Simulation summary

Within HSE, silicon-site niobium in 4H-silicon carbide (P63mc, hexagonal) (4H polytype, charge -1, spin 1, on the quasi-cubic site of Si, about C3v symmetry, nucleus: Nb with 5 C at 2.08 to 2.78 Å, part of the defect and with the most spin) (remark: not checked against measurements) is found to have a nuclear quadrupole coupling constant for niobium-93 of -23.6 MHz and a quadrupolar asymmetry parameter ηQ of 0.00.